Relaxed structures from a DFT study of MgCp2 adsorbed on amorphous Al2O3 with 7.2 F per nm²

They can include metastable forms and reference structures, such as a clean host or a free molecule. Learned potentials proposed many of the starting structures, and made any amorphous part.

A slab (Al36C10F8H16MgO53), relaxed in r2SCAN+rVV10 with the first 52 atoms held:
124
Lattice="10.3634 0 0 -0.0736 10.699 0 0 0 32" pbc="T T F"
H 0.559 4.656 5
H 9.607 0.713 5.199
H 5.632 10.403 5.731
O 0.467 5.129 5.829
O 9.748 10.666 5.761
H 9.216 6.821 6.071
O 5.081 10.394 6.52
H 5.85 3.325 6.611
H 1.074 0.032 6.696
O 8.667 6.339 6.703
O 9.895 2.857 6.856
O 7.309 9.059 6.923
O 7.394 1.112 7.008
O 5.21 2.731 7.013
O 2.407 3.369 7.13
Al 9.449 4.684 7.081
Al 1.776 5.05 7.104
O 2.843 6.349 7.106
Al 8.641 10.293 7.097
O 1.708 0.529 7.281
Al 1.059 2.227 7.485
Al 5.694 1.061 7.626
O 7.882 4.029 7.639
O 9.609 8.793 7.656
Al 8.473 2.212 7.85
Al 5.698 9.097 7.78
Al 8.071 7.673 7.858
O 3.776 9.044 8.201
Al 3.864 3.176 8.336
O 0.419 4.942 8.326
O 9.387 0.712 8.424
Al 3.141 7.388 8.432
O 4.031 1.361 8.509
O 6.329 7.542 8.528
Al 2.936 10.63 8.5
O 5.972 10.427 8.972
Al 6.879 4.149 9.114
O 0.801 2.328 9.245
O 5.134 4.168 9.174
Al 10.305 8.272 9.16
O 1.593 7.613 9.329
O 9.011 7.104 9.36
O 7.605 2.534 9.503
O 2.728 4.054 9.619
Al 0.226 0.58 9.739
O 4.096 6.629 9.674
Al 0.954 4.024 9.782
O 1.936 10.629 9.955
O 7.274 5.504 10.122
Al 5.875 6.843 10.183
O 9.971 9.604 10.252
Al 4.009 4.947 10.604
Al 8.898 5.902 10.687
Al 5.913 10.115 10.686
O 10.078 4.562 10.906
Al 2.01 7.273 11.038
Al 8.142 1.885 11.061
O 6.332 8.381 11.186
O 9.813 1.262 11.252
O 7.044 0.577 11.495
O 2.467 5.652 11.508
O 5.209 5.72 11.643
O 0.349 7.468 11.684
Al 2.63 10.445 11.675
O 4.483 10.607 11.655
Al 10.105 9.151 11.906
O 2.83 8.544 11.967
O 8.063 3.239 12.181
O 2.326 1.462 12.347
O 5.311 2.516 12.418
O 8.646 5.963 12.454
O 0.976 10.177 12.541
Al 0.485 1.186 12.752
Al 9.47 4.299 12.839
Al 5.748 0.744 12.932
Al 7.043 8.408 12.89
O 8.823 8.586 12.938
Al 3.658 2.367 13.057
F 0.274 2.928 13.079
Al 2.235 5.272 13.232
Al 9.922 6.953 13.332
Al 6.75 3.216 13.385
Al 5.089 5.939 13.374
O 3.21 3.925 13.511
O 0.525 5.413 13.535
O 6.567 9.932 13.619
Al 2.729 8.174 13.716
O 6.424 7.065 13.83
O 3.43 6.549 13.852
O 9.67 0.71 14.106
F 4.294 1.06 14.09
O 6.926 1.634 14.143
O 6.051 4.659 14.098
F 1.037 7.879 14.138
Al 7.938 0.239 14.336
O 8.544 4.232 14.48
F 3.369 9.365 14.642
Al 7.484 5.715 14.655
F 8.945 6.839 14.833
H 1.313 3.555 14.941
H 2.142 1.04 15.451
Al 10.128 0.494 15.873
C 1.284 3.059 15.892
F 8.281 10.258 15.852
C 1.526 1.655 16.111
Mg 9.187 3.61 16.224
F 0.363 9.743 16.341
H 6.393 6.712 16.532
F 9.09 1.737 16.584
H 5.517 4.155 16.689
C 7.016 5.834 16.712
C 1.12 3.677 17.129
C 6.456 4.546 17.052
H 0.991 4.743 17.287
C 8.253 5.944 17.445
C 1.573 1.486 17.547
H 8.894 6.814 17.456
C 7.343 3.88 17.875
H 1.775 0.55 18.046
C 1.281 2.692 18.149
C 8.463 4.755 18.131
H 7.214 2.886 18.278
H 9.283 4.543 18.803
H 1.192 2.866 19.212

A slab (Al36C10F8H16MgO53), relaxed in r2SCAN+rVV10 with the first 52 atoms held:
124
Lattice="10.3634 0 0 -0.0736 10.699 0 0 0 32" pbc="T T F"
H 0.559 4.656 5
H 9.607 0.713 5.199
H 5.632 10.403 5.731
O 0.467 5.129 5.829
O 9.748 10.666 5.761
H 9.216 6.821 6.071
O 5.081 10.394 6.52
H 5.85 3.325 6.611
H 1.074 0.032 6.696
O 8.667 6.339 6.703
O 9.895 2.857 6.856
O 7.309 9.059 6.923
O 7.394 1.112 7.008
O 5.21 2.731 7.013
O 2.407 3.369 7.13
Al 9.449 4.684 7.081
Al 1.776 5.05 7.104
O 2.843 6.349 7.106
Al 8.641 10.293 7.097
O 1.708 0.529 7.281
Al 1.059 2.227 7.485
Al 5.694 1.061 7.626
O 7.882 4.029 7.639
O 9.609 8.793 7.656
Al 8.473 2.212 7.85
Al 5.698 9.097 7.78
Al 8.071 7.673 7.858
O 3.776 9.044 8.201
Al 3.864 3.176 8.336
O 0.419 4.942 8.326
O 9.387 0.712 8.424
Al 3.141 7.388 8.432
O 4.031 1.361 8.509
O 6.329 7.542 8.528
Al 2.936 10.63 8.5
O 5.972 10.427 8.972
Al 6.879 4.149 9.114
O 0.801 2.328 9.245
O 5.134 4.168 9.174
Al 10.305 8.272 9.16
O 1.593 7.613 9.329
O 9.011 7.104 9.36
O 7.605 2.534 9.503
O 2.728 4.054 9.619
Al 0.226 0.58 9.739
O 4.096 6.629 9.674
Al 0.954 4.024 9.782
O 1.936 10.629 9.955
O 7.274 5.504 10.122
Al 5.875 6.843 10.183
O 9.971 9.604 10.252
Al 4.009 4.947 10.604
Al 8.838 5.963 10.692
Al 5.965 10.067 10.664
O 9.972 4.663 10.778
Al 8.164 1.828 11.037
Al 2.001 7.303 11.042
O 9.86 1.301 11.226
O 6.37 8.355 11.184
O 7.155 0.449 11.509
O 2.485 5.699 11.498
O 5.219 5.695 11.639
O 4.571 10.557 11.648
F 1.168 3.269 11.692
O 0.36 7.533 11.723
Al 2.712 10.436 11.678
O 2.803 8.576 12.006
Al 10.102 9.266 11.958
O 8.186 3.171 12.165
O 2.637 1.441 12.308
O 5.56 2.443 12.439
Al 0.828 1.537 12.472
O 8.631 5.929 12.495
Al 9.764 4.072 12.577
O 0.947 10.387 12.567
Al 5.897 0.678 12.905
Al 7.039 8.421 12.907
O 8.827 8.553 12.942
Al 3.909 2.381 13.041
Al 2.282 5.196 13.181
Al 9.985 6.934 13.311
O 3.499 4.003 13.386
O 0.551 5.323 13.42
Al 5.059 5.776 13.384
Al 6.989 3.107 13.494
O 0.076 2.559 13.692
Al 2.787 8.119 13.735
O 6.399 9.826 13.743
O 6.434 6.995 13.753
O 3.437 6.493 13.867
F 4.434 1.086 14.135
O 6.201 4.6 14.064
Al 7.673 5.677 14.063
O 7.049 1.512 14.236
F 1.073 7.835 14.169
O 8.559 4.133 14.44
F 3.465 9.274 14.681
F 8.96 6.712 14.827
Al 7.224 0.01 15.099
Al 9.876 3.247 15.201
F 8.811 10.355 15.356
H 2.146 0.364 15.506
F 0.644 4.107 16.059
F 9.245 2.084 16.297
H 5.073 10.669 16.41
C 1.739 0.232 16.498
H 6.184 8.217 16.515
H 1.305 8.724 16.588
C 6.065 10.441 16.794
Mg 9.814 0.318 16.956
C 6.574 9.102 16.998
C 1.275 9.689 17.071
H 1.77 2.291 17.352
C 1.571 1.237 17.481
C 6.906 0.608 17.643
H 6.742 1.669 17.765
C 7.625 9.17 17.895
H 8.234 8.34 18.223
C 7.789 10.53 18.3
C 0.861 9.934 18.402
C 1.064 0.626 18.652
H 8.526 0.183 19.083
H 0.522 9.189 19.107
H 0.845 1.128 19.584

A slab (Al36C10F8H16MgO53), relaxed in r2SCAN+rVV10 with the first 52 atoms held:
124
Lattice="10.3634 0 0 -0.0736 10.699 0 0 0 32" pbc="T T F"
H 0.559 4.656 5
H 9.607 0.713 5.199
H 5.632 10.403 5.731
O 0.467 5.129 5.829
O 9.748 10.666 5.761
H 9.216 6.821 6.071
O 5.081 10.394 6.52
H 5.85 3.325 6.611
H 1.074 0.032 6.696
O 8.667 6.339 6.703
O 9.895 2.857 6.856
O 7.309 9.059 6.923
O 7.394 1.112 7.008
O 5.21 2.731 7.013
O 2.407 3.369 7.13
Al 9.449 4.684 7.081
Al 1.776 5.05 7.104
O 2.843 6.349 7.106
Al 8.641 10.293 7.097
O 1.708 0.529 7.281
Al 1.059 2.227 7.485
Al 5.694 1.061 7.626
O 7.882 4.029 7.639
O 9.609 8.793 7.656
Al 8.473 2.212 7.85
Al 5.698 9.097 7.78
Al 8.071 7.673 7.858
O 3.776 9.044 8.201
Al 3.864 3.176 8.336
O 0.419 4.942 8.326
O 9.387 0.712 8.424
Al 3.141 7.388 8.432
O 4.031 1.361 8.509
O 6.329 7.542 8.528
Al 2.936 10.63 8.5
O 5.972 10.427 8.972
Al 6.879 4.149 9.114
O 0.801 2.328 9.245
O 5.134 4.168 9.174
Al 10.305 8.272 9.16
O 1.593 7.613 9.329
O 9.011 7.104 9.36
O 7.605 2.534 9.503
O 2.728 4.054 9.619
Al 0.226 0.58 9.739
O 4.096 6.629 9.674
Al 0.954 4.024 9.782
O 1.936 10.629 9.955
O 7.274 5.504 10.122
Al 5.875 6.843 10.183
O 9.971 9.604 10.252
Al 4.009 4.947 10.604
Al 8.885 5.934 10.703
Al 5.894 10.096 10.682
O 10.07 4.588 10.896
Al 1.99 7.232 11.037
Al 8.129 1.856 11.05
O 9.806 1.274 11.228
O 6.343 8.382 11.217
O 7.006 0.574 11.473
O 2.483 5.622 11.54
O 5.218 5.719 11.638
O 0.312 7.44 11.644
Al 2.599 10.433 11.682
O 4.46 10.557 11.66
Al 10.088 9.135 11.903
O 2.78 8.531 11.956
O 8.04 3.249 12.129
O 2.284 1.44 12.319
O 5.191 2.514 12.3
O 8.635 5.933 12.502
O 0.905 10.187 12.591
Al 0.441 1.207 12.746
Al 9.507 4.309 12.748
Al 5.731 0.705 12.924
F 0.362 2.998 13.005
Al 7.062 8.468 12.956
O 8.851 8.534 12.965
Al 3.594 2.337 13.061
Al 6.611 3.193 13.19
Al 2.252 5.221 13.283
Al 9.941 6.943 13.323
Al 5.165 5.971 13.368
O 0.539 5.432 13.502
O 3.15 3.849 13.642
Al 2.787 8.129 13.691
O 6.611 9.996 13.686
O 3.483 6.511 13.847
O 6.491 7.066 13.842
O 9.499 1.129 14.045
O 6.134 4.643 14.017
F 4.262 1.031 14.051
O 6.809 1.69 14.058
F 1.078 7.875 14.088
O 8.686 4.099 14.46
Al 7.897 0.392 14.618
F 3.485 9.293 14.604
Al 7.567 5.625 14.66
F 9.037 6.818 14.929
Al 9.362 2.598 15.146
F 8.252 9.765 15.679
H 1.246 10.052 15.669
F 0.402 2.855 15.975
F 8.248 1.641 16.103
H 6.02 5.132 16.393
H 5.95 7.8 16.443
H 1.753 7.502 16.474
C 6.888 5.756 16.612
C 0.933 9.593 16.595
Mg 9.26 8.496 16.762
C 6.671 7.153 16.924
C 1.194 8.256 17.01
H 10.34 0.569 17.632
C 7.864 5.283 17.58
C 0.236 10.241 17.641
H 8.213 4.263 17.667
C 7.526 7.508 17.953
C 0.663 8.092 18.311
C 8.264 6.334 18.36
H 7.513 8.461 18.477
C 0.061 9.313 18.695
H 0.73 7.194 18.903
H 8.99 6.298 19.156
H 9.936 9.509 19.639

A slab (Al36C10F8H16MgO53), relaxed in r2SCAN+rVV10 with the first 52 atoms held:
124
Lattice="10.3634 0 0 -0.0736 10.699 0 0 0 32" pbc="T T F"
H 0.559 4.656 5
H 9.607 0.713 5.199
H 5.632 10.403 5.731
O 0.467 5.129 5.829
O 9.748 10.666 5.761
H 9.216 6.821 6.071
O 5.081 10.394 6.52
H 5.85 3.325 6.611
H 1.074 0.032 6.696
O 8.667 6.339 6.703
O 9.895 2.857 6.856
O 7.309 9.059 6.923
O 7.394 1.112 7.008
O 5.21 2.731 7.013
O 2.407 3.369 7.13
Al 9.449 4.684 7.081
Al 1.776 5.05 7.104
O 2.843 6.349 7.106
Al 8.641 10.293 7.097
O 1.708 0.529 7.281
Al 1.059 2.227 7.485
Al 5.694 1.061 7.626
O 7.882 4.029 7.639
O 9.609 8.793 7.656
Al 8.473 2.212 7.85
Al 5.698 9.097 7.78
Al 8.071 7.673 7.858
O 3.776 9.044 8.201
Al 3.864 3.176 8.336
O 0.419 4.942 8.326
O 9.387 0.712 8.424
Al 3.141 7.388 8.432
O 4.031 1.361 8.509
O 6.329 7.542 8.528
Al 2.936 10.63 8.5
O 5.972 10.427 8.972
Al 6.879 4.149 9.114
O 0.801 2.328 9.245
O 5.134 4.168 9.174
Al 10.305 8.272 9.16
O 1.593 7.613 9.329
O 9.011 7.104 9.36
O 7.605 2.534 9.503
O 2.728 4.054 9.619
Al 0.226 0.58 9.739
O 4.096 6.629 9.674
Al 0.954 4.024 9.782
O 1.936 10.629 9.955
O 7.274 5.504 10.122
Al 5.875 6.843 10.183
O 9.971 9.604 10.252
Al 4.009 4.947 10.604
Al 8.877 5.941 10.707
Al 5.891 10.097 10.681
O 10.068 4.6 10.89
Al 8.131 1.846 11.044
Al 1.995 7.235 11.042
O 9.809 1.266 11.231
O 6.343 8.384 11.203
O 7.007 0.571 11.47
O 2.485 5.621 11.533
O 5.212 5.716 11.642
O 0.315 7.435 11.655
Al 2.601 10.432 11.684
O 4.458 10.555 11.66
Al 10.084 9.136 11.902
O 2.774 8.529 11.983
O 8.047 3.239 12.116
O 2.294 1.43 12.329
O 5.212 2.498 12.319
O 8.62 5.908 12.524
O 0.905 10.181 12.592
Al 9.544 4.286 12.716
Al 0.445 1.198 12.754
Al 5.744 0.699 12.936
Al 7.063 8.487 12.941
O 8.847 8.521 12.946
F 0.406 2.996 12.952
Al 3.608 2.326 13.066
Al 6.637 3.173 13.205
Al 2.263 5.216 13.273
Al 9.962 6.953 13.343
Al 5.148 5.965 13.378
O 0.554 5.43 13.478
O 3.188 3.857 13.63
Al 2.761 8.131 13.722
O 6.605 9.996 13.672
O 3.471 6.515 13.85
O 6.499 7.061 13.786
O 6.171 4.654 13.996
F 4.263 1.016 14.061
O 9.514 1.153 14.061
O 6.815 1.683 14.091
F 1.061 7.873 14.155
O 8.72 4.088 14.399
Al 7.651 5.641 14.388
Al 7.905 0.388 14.654
F 3.427 9.262 14.702
F 9.016 6.742 14.861
Al 9.415 2.626 15.14
F 8.172 9.919 15.802
F 0.497 2.964 15.873
F 8.294 1.836 16.166
H 7.142 7.777 16.529
C 7.347 5.54 16.719
C 6.672 6.812 16.667
H 4.517 7.315 16.739
H 8.415 5.405 16.843
C 5.294 6.565 16.796
C 6.353 4.529 16.935
H 6.542 3.467 17.001
H 4.144 4.658 17.037
C 5.099 5.158 16.961
Mg 6.305 5.93 18.809
H 8.697 6.947 20.334
C 7.704 6.561 20.516
H 6.451 8.408 20.526
C 6.518 7.334 20.618
H 8.044 4.363 20.713
C 7.359 5.198 20.716
C 5.96 5.129 20.941
C 5.439 6.449 20.879
H 4.408 6.732 21.029
H 5.393 4.231 21.141

A slab (Al36F8H6O53), relaxed in r2SCAN+rVV10 with the first 52 atoms held:
103
Lattice="10.3634 0 0 -0.0736 10.699 0 0 0 28" pbc="T T F"
H 0.559 4.656 5
H 9.607 0.713 5.199
H 5.632 10.403 5.731
O 0.467 5.129 5.829
O 9.748 10.666 5.761
H 9.216 6.821 6.071
O 5.081 10.394 6.52
H 5.85 3.325 6.611
H 1.074 0.032 6.696
O 8.667 6.339 6.703
O 9.895 2.857 6.856
O 7.309 9.059 6.923
O 7.394 1.112 7.008
O 5.21 2.731 7.013
O 2.407 3.369 7.13
Al 9.449 4.684 7.081
Al 1.776 5.05 7.104
O 2.843 6.349 7.106
Al 8.641 10.293 7.097
O 1.708 0.529 7.281
Al 1.059 2.227 7.485
Al 5.694 1.061 7.626
O 7.882 4.029 7.639
O 9.609 8.793 7.656
Al 8.473 2.212 7.85
Al 5.698 9.097 7.78
Al 8.071 7.673 7.858
O 3.776 9.044 8.201
Al 3.864 3.176 8.336
O 0.419 4.942 8.326
O 9.387 0.712 8.424
Al 3.141 7.388 8.432
O 4.031 1.361 8.509
O 6.329 7.542 8.528
Al 2.936 10.63 8.5
O 5.972 10.427 8.972
Al 6.879 4.149 9.114
O 0.801 2.328 9.245
O 5.134 4.168 9.174
Al 10.305 8.272 9.16
O 1.593 7.613 9.329
O 9.011 7.104 9.36
O 7.605 2.534 9.503
O 2.728 4.054 9.619
Al 0.226 0.58 9.739
O 4.096 6.629 9.674
Al 0.954 4.024 9.782
O 1.936 10.629 9.955
O 7.274 5.504 10.122
Al 5.875 6.843 10.183
O 9.971 9.604 10.252
Al 4.009 4.947 10.604
Al 8.842 5.961 10.699
Al 5.966 10.08 10.669
O 9.973 4.66 10.811
Al 8.153 1.848 11.031
Al 1.995 7.28 11.045
O 9.834 1.312 11.201
O 6.402 8.377 11.208
O 7.109 0.507 11.517
O 2.501 5.684 11.523
F 1.238 3.252 11.61
O 5.213 5.728 11.647
O 0.347 7.514 11.717
Al 2.7 10.422 11.678
O 4.568 10.521 11.668
O 2.774 8.568 12.007
Al 10.126 9.257 11.952
O 8.098 3.213 12.126
O 2.627 1.419 12.268
Al 0.835 1.576 12.385
O 5.411 2.504 12.366
O 8.621 5.924 12.521
O 0.932 10.405 12.547
Al 9.679 4.123 12.648
Al 5.825 0.721 12.903
Al 7.087 8.506 12.939
O 8.873 8.575 12.991
Al 3.808 2.382 13.083
Al 2.265 5.19 13.212
Al 9.985 6.939 13.333
Al 6.803 3.211 13.351
Al 5.094 5.962 13.382
O 0.539 5.344 13.455
O 0.03 2.588 13.577
O 3.312 3.915 13.579
Al 2.75 8.145 13.747
O 6.475 7.084 13.775
O 6.565 9.961 13.783
O 3.438 6.527 13.859
O 6.143 4.698 14.036
F 4.392 1.05 14.094
Al 7.668 5.685 14.106
O 6.851 1.697 14.219
F 1.046 7.853 14.181
O 8.504 4.074 14.41
F 3.389 9.334 14.667
F 8.959 6.691 14.853
Al 7.361 0.282 15.063
Al 9.495 2.743 15.055
F 9.005 0.996 15.26
F 10.186 3.062 16.507
F 6.978 10.432 16.573
